Calculated properties

r2SCAN and r2SCAN+rVV10 gives ZnInAsTe [R3m] an ω<sub>LO</sub>,max of 243 cm-1.
r2SCAN and HSE06 predicts that NbLi<sub>8</sub>O<sub>6</sub> [P-1] has an ω<sub>LO</sub>,max of 801 cm-1.
r²SCAN predicts that Rb3NpO4(OH)2·3H2O [C2/c] has an ω<sub>LO</sub>,max of 3653 cm-1.
r2SCAN+U+rVV10 and HSE06 gives VAl<sub>2</sub>Cl<sub>8</sub> [C2/c] an ω<sub>LO</sub>,max of 575 cm-1.
r2SCAN+U and HSE06 gives PdCoY<sub>2</sub>O<sub>6</sub> [P2<sub>1</sub>/c] an ω<sub>LO</sub>,max of 655 cm-1.
PBEsol+U predicts that VMo3Se8 [P-6m2] has an ω<sub>LO</sub>,max of 362 cm-1.
r²SCAN gives TlInS2 [R-3m] an ω<sub>LO</sub>,max of 285 cm-1.
r²SCAN gives HfSnB<sub>2</sub>O<sub>6</sub> [R-3] an ω<sub>LO</sub>,max of 1364 cm-1.
r²SCAN predicts that Rh2S3 [Pbcn] has an ω<sub>LO</sub>,max of 417 cm-1.
r2SCAN+U and HSE06 predicts that Li3CrF6 [Pna21] has an ω<sub>LO</sub>,max of 680 cm-1.
r²SCAN predicts that hexagonal sodium phosphide [P6<sub>3</sub>/mmc] has an ω<sub>LO</sub>,max of 275 cm-1.
r²SCAN gives rankinite (tricalcium disilicate) an ω<sub>LO</sub>,max of 1057 cm-1.
r2SCAN and r2SCAN+rVV10 predicts that AlNaK<sub>2</sub>P<sub>2</sub> [Ibam] has an ω<sub>LO</sub>,max of 402 cm-1.
r2SCAN and r2SCAN+rVV10 gives barium trisulfide (BaS<sub>3</sub>) [P-42<sub>1</sub>m] an ω<sub>LO</sub>,max of 473 cm-1.
r²SCAN gives MgZnS2 [Pmc21] an ω<sub>LO</sub>,max of 413 cm-1.
PBEsol+U gives AgTeO<sub>4</sub> [P2<sub>1</sub>/c] an ω<sub>LO</sub>,max of 676 cm-1.
r²SCAN gives ordered MgSiAs<sub>1.5</sub>P<sub>0.5</sub> [C2] an ω<sub>LO</sub>,max of 475 cm-1.
r2SCAN and r2SCAN+rVV10 gives C<sub>4</sub>H<sub>10</sub>Hg<sub>2</sub>O<sub>6</sub>P<sub>2</sub> [P2<sub>1</sub>/c] an ω<sub>LO</sub>,max of 3072 cm-1.
r²SCAN gives AgIn2SbO6 [R3] an ω<sub>LO</sub>,max of 663 cm-1.
r²SCAN predicts that lithium orthotantalate (Li<sub>3</sub>TaO<sub>4</sub>) [P2/c] has an ω<sub>LO</sub>,max of 830 cm-1.
r2SCAN and HSE06 predicts that KMnSe<sub>2</sub>O<sub>8</sub> [P-1] has an ω<sub>LO</sub>,max of 975 cm-1.
r²SCAN predicts that Ca2NbO3N [Cmc21] has an ω<sub>LO</sub>,max of 973 cm-1.
r²SCAN predicts that GaSb<sub>3</sub>P<sub>6</sub>O<sub>24</sub> [R3] has an ω<sub>LO</sub>,max of 1324 cm-1.
r2SCAN+rVV10 and HSE06 gives NbP<sub>2</sub>Se<sub>6</sub> [P1] an ω<sub>LO</sub>,max of 499 cm-1.